Crystal & Case & Functional & Remark & Result \\
\hline
transition state for diffusion of H into the Si-terminated MnP-type RhSi(011) surface & axes b < a < c, the most weakly bound atom of an adsorbed layer of 10.1 H atoms/nm² (8 per cell), with the others left on the surface, between its most stable site up to 2.15 Å deep and that 2.15 to 4.3 Å deep & rev-vdW-DF2 & - & Δz of H from the topmost clean-surface atoms (positive outward) -4.12 Å; shortest d(H–Rh) 1.62 Å; shortest d(H–Si) 1.93 Å; distance d_H–H to the nearest neighbouring H of the overlayer 5.98 Å; atoms-in-molecules (AIM) charge of hydrogen -0.10 e \\
TS for inward diffusion of H at Mo(100) & θ_H = 10.1 nm⁻² (8 atoms/cell), least-bound adatom between its lowest on-surface minimum and its lowest subsurface minimum at depth ≤ 2.15 Å, rest of the adlayer still adsorbed & rev-vdW-DF2 & the saddle leads to a state with another adatom moved & Δz of H from the topmost clean-surface atoms (positive outward) -1.02 Å; shortest d(H–Mo) 1.80 Å; distance d_H–H to the nearest neighbouring H of the overlayer 2.26 Å; atoms-in-molecules (AIM) charge of hydrogen -0.49 e \\